H2O adsorbed on a full inhibitor layer of pyrrole (bound by pyrrole → C4H4N* + ½ H2; 4.7 per nm²) on pristine W(110) (in-plane cell area 1.48 nm², pressure of the gas 10 Pa) was studied in transition-state theory on optB88-vdW//r²SCAN+rVV10 (remark: r2SCAN+rVV10 missed its lab check on layers' densities and losses), where its log10 of the equilibrium fractional coverage by the intact molecule, ignoring reactions (250 °C) equals -6.9.